formula; space group; functional; real part of the dielectric function at 633 nm; imaginary part of the dielectric function at 633 nm
GdCoC2; Amm2; r2SCAN; 7.0; 13